Calculated properties

According to PBEsol, Zr4Ta4ZnAu3 (space group I4mm) has a density of states within about 0.4 eV of the Fermi energy of 0.823 states/eV per atom, a Hill-averaged shear modulus GH of 57.04 GPa, a Young's modulus (Voigt–Reuss–Hill average) of 152.6 GPa, a second-order elastic constant C11 of 244.8 GPa, a second-order elastic constant C12 of 90.34 GPa and a second-order elastic constant C13 of 130.2 GPa.
According to HSE06, Li₂CdI₄ (lithium cadmium iodide) (space group C2/m) has a calculated minimum vertical band gap of 3.295 eV.
According to r2SCAN, ordered Cd₀.₅Hg₀.₅Se (space group Cm) has an E_f of -0.50 eV atom⁻¹.
At the r²SCAN+D3(BJ) level, AuBO2 (space group C2/c) shows a wavenumber of the lowest-lying optical phonon at the Brillouin zone centre (negative if imaginary) of 85.90 cm^-1.
At the HSE06 level, CsYHgF₆ (cesium yttrium mercury fluoride) (space group P312) (+2% strain applied along the [0001] axis) shows a calculated band gap of 5.43 eV.
According to r2SCAN, Sc2InAlN4 (space group P3m1) (at 12 GPa) has a V/N of 12.2 Å3/atom.
According to HSE06, orthorhombic tridymite (SiO2) (space group C2221) (-1% biaxial strain in the (100) plane) has a calculated band gap of 7.45 eV. Experimentally, unstrained SiO2 (phase not stated) has a band gap of 9.0 eV (300 K).
At the MACE-MPA-0 (machine-learned potential) level, NiAgZn₅ intermetallic (space group P4/mmm) shows a second-order elastic constant C44 of 30.49 GPa, a ν_VRH of 0.402, a longitudinal wave velocity of the polycrystalline aggregate of 3.723 km s⁻¹, a S-wave velocity of the polycrystalline material of 1.509 km s⁻¹ and a Debye temperature derived from elastic moduli of 204.6 K.
According to HSE06, Y₂OH₄ (space group R3̄m) has a wavenumber of the lowest-lying optical phonon at the Brillouin zone centre (negative if imaginary) of 116.3 cm^-1.
At the PBEsol+DMFT level, RuPtCoNi₅ intermetallic (space group P4/mmm) shows a maximum PM-phase persistent d-shell moment of 1.271 Bohr magnetons, a highest instantaneous on-site magnetic moment of the d electrons of 1.781 Bohr magnetons and a m*/m_band of 2.118.
According to GFN1-xTB (tight binding), B₄PAs₂Sb (space group R3m) (+0.5% (112̄0) biaxial strain) has a wavenumber of the lowest-lying optical phonon at the Brillouin zone centre (negative if imaginary) of 78.13 cm^-1.
According to HSE06, Li₂Nb₂Se₃O (space group P3m1) has an E_f of -1.36 eV atom⁻¹.
According to MACE-MPA-0 (machine-learned potential), Sc₂HfInC (scandium hafnium indium carbide) (space group P4/mmm) (+0.5% strain applied along the [110] axis) has a V/N of 18.6 Å3/atom.
According to SevenNet-l3i5 (machine-learned potential), Ca2La4Sn2AsN (space group I4/mmm) has a V/N of 30.0 Å3/atom.
At the PET-OMat-S (machine-learned potential) level, HfNb₂VN₄ (hafnium niobium vanadium nitride) (space group P3m1) shows a wavenumber of the lowest-lying optical phonon at the Brillouin zone centre (negative if imaginary) of 88.90 cm^-1.
According to LDA, Y₂Fe₂CSi₂ (space group C2/m) has a V/N of 14.6 Å3/atom.
At the HSE06 level, AuCuAsO4 (space group I-4) (remark: doubtful: a missing or small moment may come from starting with too little spin, or none) shows a calculated band gap of 0.00 eV.
According to PBEsol, Sr₂SH₂ (space group I4/mmm) has a compression modulus of 47 GPa.
According to r2SCAN, B₆As₅N (space group P31m) has a lattice thermal conductivity at 300 K, averaged over x, y and z of 110.8 W/(m·K), a κL (⊥ c, 300 K) of 113.0 W/(m·K), a c-axis component of the lattice thermal conductivity tensor at 300 K of 106.3 W/(m·K) and a Tr(κL)/3 at 300 K with zero isotopic mass variance of 112.1 W/(m·K).
According to rev-vdW-DF2, Nb4Se3S5 (space group Cm) has a density of states within about 0.4 eV of the Fermi energy of 0.542 states/eV per atom.
At the BEEF-vdW level, Ba3Sb2S4Te2 (space group R-3m) shows a conduction-band effective mass of 0.25 m0.
According to HSE06, TaFeCoSi (space group F-43m) has a wavenumber of the lowest-lying optical phonon at the Brillouin zone centre (negative if imaginary) of 203.0 cm^-1.
At the r2SCAN level, ordered RaSr₀.₅Ca₀.₅Br₄ (space group C2/m) (+1% strain applied along the [010] axis) shows a wavenumber of the lowest-lying optical phonon at the Brillouin zone centre (negative if imaginary) of -25.08 cm^-1, a direction-averaged optical dielectric constant of 3.107 and a n_avg (long-wavelength limit, mean over directions) of 1.763.
At the AM05 level, ZrIn₂Al intermetallic (space group I4̄m2) shows a density of states within about 0.2 eV of the Fermi energy of 0.359 states/eV per atom and an avg. Fermi velocity vF of 6.105 10⁵ m/s.